Simulation summary

Mg3CdS4 (C2/m); HSE06@PBE; calculated VBM–CBM gap 2.83 eV
rock-salt TaC (Fm-3m), Nb substituting for Ta, 1 in 16; DFT-PBEsol; DOS within ~0.4 eV of EF 0.311 states/eV per atom
YNbO4 (P21), (001) surface, 10.6 Å film; DFT-PBE (remark: doubtful: it includes the strain energy of another functional's geometry); surface energy γ 1.69 J/m2
anti-Ruddlesden–Popper Ca4As2O (I4/mmm); DFT-HSE06; calculated VBM–CBM gap 1.92 eV
AgPb (Pm-3m), (110) surface, 15.5 Å film; DFT-PBE; DOS within ~0.2 eV of EF 0.465 states/eV per atom
VAlSe2S2 (Pm), atomically thin sheet, 1 ML; PBE+D3(BJ); net spin moment 0.06 Bohr magnetons per atom
SnAg2BaSe4 (I222), (001) face, thickness t = 12.9 Å; DFT-r2SCAN (remark: doubtful: it includes the strain energy of another functional's geometry); surface energy γ 0.30 J/m2
Al5Ag2Ni (Pmm2), (110) face, thickness t = 4.7 Å; DFT-PBEsol; surface energy γ 0.82 J/m2
TaTiC2 (R-3m), (10-10) face, thickness t = 3.6 Å; DFT-PBEsol; surface energy γ 3.26 J/m2
NaKSe (F-43m), (110) face, thickness t = 12.9 Å; DFT-PBEsol; surface energy γ 0.24 J/m2
MoTi (C2/m), (110) face, thickness t = 3.9 Å; DFT-PBE; DOS within ~0.2 eV of EF 0.874 states/eV per atom
Ga2In3P5 (I-4m2); PET-OMAD-S (machine-learned potential); lowest q = 0 optical phonon frequency ν_opt (minus sign if imaginary) 53.56 1/cm
α-ZrSi, Al_Si center, -1.6% equibiaxial strain parallel to (001), Al doping level 25%; SCAN; DOS within ~0.4 eV of EF 0.357 states/eV per atom
TiHfN2 (P4/mmm), (110) face, thickness t = 8.8 Å; RPBE; DOS within ~0.2 eV of EF 0.517 states/eV per atom
B2NP (Cm), S_N center (site 2 of 3), 1 of 6 replaced; revPBE+D3(BJ); calculated largest Eg near the Fermi energy 0.809 eV; calculated energy gap between occupied and unoccupied states 0.000 eV
MgZn5O6 (P3m1), neutral Zn vacancy (site 3 of 5), 36-atom cell; DFT-r2SCAN (remark: doubtful: the moment doesn't fit the electron count, so bands are partly filled on this k-mesh); net μ_spin per cell 1.81 Bohr magnetons; max. atomic spin moment ms 0.349 Bohr magnetons